compound; space group; theory; remark; calculated E_g [eV]
K6HgS4; P63mc; HSEsol; -; 2.66
orthorhombic LiMgO4Ta; Cmcm, #63; hybrid DFT (HSE06); -; 5.88
cubic Ba2BrKO6; Fm-3m, #225; hybrid DFT (HSE06); -; 3.56
tetragonal cesium tetrafluoromanganate(II); I4/mmm, #139; r2SCAN+U; -; 4.25
orthorhombic B2O6RbTa; Pmn2_1, #31; DD-r2SCANH with spin-orbit coupling; -; 6.88
tetragonal LiO2Pr; P4/mmm, #123; DFT (r2SCAN); 4f levels left out; 1.02
hexagonal N2ScTa; P6_3/mmc, #194; hybrid DFT (HSE06); -; 0.16
trigonal Pt2Se3Tl; P-3m1, #164; vdW-DF-cx; -; 0.00
orthorhombic calcium chlorite; Ccce, #68; DFT (r2SCAN); -; 3.00
hexagonal O9Ra3Sm4; P-6, #174; hybrid DFT (HSE06); 4f levels left out; 4.07
orthorhombic F7LaZr; Cmcm, #63; PBE0; -; 8.89
LiFeS2; P1; r2SCAN+rVV10; -; 0.97